{"formula": "Co2PtNiCu4(11-20)", "sg": "#156", "case": "5.1 Å film", "xc": "DFT (PBEsol)", "surface energy σ [J m⁻²]": 2.12}